First-principles data

formula	symmetry	case	method	remark	result
GaNaGeO<sub>4</sub>	I-4, tetragonal	neutral vacancy on the germanium sublattice (V<sub>Ge</sub>), 35-atom cell	r2SCAN meta-GGA	-	net magnetic moment of the simulation cell (spin only) 4 μB; highest spin moment of any atom 0.847 μB
BaWO4	C2/c	Ca substituting for W, 1 in 4	DFT (PBEsol)	-	theoretical energy of the lowest unoccupied state relative to the highest occupied state 0.107 eV
Al<sub>3</sub>Co<sub>2</sub>Mn	P4/mmm, tetragonal	(110) surface plane, 4.0 Å film	DFT (PBEsol)	-	net magnetization 0.54 μ_B/atom
anti-K2NiF4-type K<sub>4</sub>OBr<sub>2</sub>	-	(100) surface plane, 10.2 Å film	r2SCAN meta-GGA	-	electron affinity (EA) 1.21 eV
Ge2SbAsF10	P1	-	rev-vdW-DF2	doubtful: the cell and its end members may not have kept one structure	GeSbF<sub>5</sub>–GeAsF<sub>5</sub> mixing energy (P1 endmembers as reference) 3.716 meV per atom
Pd<sub>3</sub>Pt<sub>4</sub>	Immm, orthorhombic	-	r2SCAN meta-GGA	-	unit cell dimension a 2.760 Å; lattice parameter b 3.938 Å; cell length c 19.45 Å
AgPt<sub>4</sub>	R-3m, rhombohedral	(10-11) surface plane, 4.8 Å film	vdW-DF-C09	-	DOS within ~0.2 eV of E<sub>F</sub> 1.439 states/eV per atom
MoSeTe	Pnnm, orthorhombic	-	DFT-LDA	doubtful: it includes the strain energy of another functional's geometry	E<sub>form</sub> -0.44 eV atom⁻¹